Crystal	Case	Theory	Remark	Peak cross-section of the O K-edge absorption (1st of 2 peaks) [Mb]	Peak cross-section of the O K-edge absorption (2nd of 2 peaks) [Mb]
low-density a-InGaZnO4 model with ρ = 5.24 g·cm⁻³	O atom (neighbours Zn at 1.96 Å (which has 4 O), Zn at 2.08 Å (4 O), Zn at 2.11 Å (4 O), In at 2.14 Å (5 O)), defect-free quenched configuration #4, spectral broadening 1 eV, measured ZnO peak used as the energy calibration standard	r²SCAN with a full core hole	not checked against measurements; a learned potential made the glass	1.11	0.39